First-principles data

[derived from HSE06, and from the study of a defect (r²SCAN, against HSE06's band edges, with one trapped carrier's self-interaction removed)] orthorhombic LaVO4 (space group Cmce), point defect Si_V: distance from the dopant's acceptor transition level to the nearer of the VBM and CBM = 1.66 eV
[derived from HSE06, and from the study of a defect (r²SCAN, against HSE06's band edges, with one trapped carrier's self-interaction removed)] tetragonal Sr10Ca2Ga4Al10O32Te (space group I-4), point defect Be_Al: distance from the dopant's acceptor transition level to the nearer of the VBM and CBM = 1.14 eV
[derived from HSE06, and from the study of a defect (r²SCAN+rVV10, against HSE06's band edges)] cubic K2S (space group Fm-3m), point defect P_S: distance from the dopant's acceptor transition level to the nearer of the VBM and CBM = 1.03 eV
[derived from HSE06, and from the study of a defect (r²SCAN, against HSE06's band edges, with one trapped carrier's self-interaction removed)] Sr8Al12SnO24 (space group Pm-3m), Be on Al's site: distance from the dopant's acceptor transition level to the nearer of the VBM and CBM = 0.77 eV
[derived from HSE06, and from the study of a defect (r²SCAN+rVV10, against HSE06's band edges, with one trapped carrier's self-interaction removed)] orthorhombic InOBr (space group Pmmn), point defect Zn_In: distance from the dopant's acceptor transition level to the nearer of the VBM and CBM = 1.36 eV
[derived from HSE06, and from the study of a defect (r²SCAN, against HSE06's band edges)] triclinic Cs3Ta2As4O12Cl (space group P-1), point defect Ge_As: distance from the dopant's acceptor transition level to the nearer of the VBM and CBM = 2.20 eV